The complex formed by a Ga substitutional on Al and a Sc substitutional on Al in wurtzite aluminum nitride (No. 186) (charge 0, atom: Sc with 4 N at 2.04 to 2.07 Å, part of the defect) was studied in HSE06 ΔSCF on r2SCAN geometries (remark: such values missed their lab check, which had only other elements), where its core-level Sc 2p binding-energy shift (relative to Sc on Al's site at charge 0) equals -0.03 eV.